Calculated properties

formula	symmetry	case	method	remark	result
MgYCu4	F-43m	Pt substituting for Cu, 1 in 16	GGA-PBEsol	-	electronic density of states near the Fermi level (within about 0.4 eV) 0.476 states/eV per atom
orthorhombic Ta2Rh2GaAl	Amm2, no. 38	-	optB88-vdW	-	electronic density of states near the Fermi level (within about 0.4 eV) 0.502 states/eV per atom
orthorhombic In2Al2NAs3	Amm2, no. 38	As_{N}⁰, 32-atom cell	HSE06 hybrid DFT	-	electronic density of states near the Fermi level (within about 0.4 eV) 0.074 states/eV per atom
tetragonal ZrPt2Si2	P4/nmm, no. 129	Zr_{i}⁰, 40-atom cell	DFT-LDA	-	electronic density of states near the Fermi level (within about 0.4 eV) 0.451 states/eV per atom
rhombohedral Ba2Mg3Zn	R-3m, no. 166	-	vdW-DF2	-	electronic density of states near the Fermi level (within about 0.4 eV) 0.937 states/eV per atom
monoclinic Cu2ZnSnSe3Te	Cm, no. 8	In_{Zn}, 1 in 4	r2SCAN meta-GGA	-	electronic density of states near the Fermi level (within about 0.4 eV) 0.180 states/eV per atom
WPd12Sn3	P4/mmm	-	r²SCAN+D3(BJ)-ATM	-	electronic density of states near the Fermi level (within about 0.4 eV) 0.492 states/eV per atom
tetragonal Ba2Nb5O9	P4/mmm, no. 123	K_{Ba}, 1 in 4	r2SCAN meta-GGA	-	electronic density of states near the Fermi level (within about 0.4 eV) 0.171 states/eV per atom
triclinic Ga7Al3	P-1, no. 2	Ge_{Ga} (site 4 of 4), 1 in 28	DFT-LDA	doubtful: the cells may differ in a second way, such as a distortion that only some of them made, so their differences needn't come from the stated change	electronic density of states near the Fermi level (within about 0.4 eV) 0.364 states/eV per atom
orthorhombic AgMnTiS4	Imma, no. 74	Ti_{Mn}⁰, 28-atom cell	GGA-PBEsol	-	electronic density of states near the Fermi level (within about 0.4 eV) 0.507 states/eV per atom; spin polarisation of the electronic states near the Fermi level 9.25 %; total spin moment m_s of the cell 4.598 μ_B; highest spin magnetic moment among all atomic sites 3.332 μ_B
tetragonal NbRh2Zn	I4/mmm, no. 139	-	HSE06 hybrid DFT	-	electronic density of states near the Fermi level (within about 0.4 eV) 0.279 states/eV per atom
hcp iron	P63/mmc, no. 194	Rh_{Fe}, 1 in 36	r2SCAN meta-GGA	-	electronic density of states near the Fermi level (within about 0.4 eV) 1.016 states/eV per atom; spin polarisation of the electronic states near the Fermi level -66.44 %; highest spin magnetic moment among all atomic sites 2.640 μ_B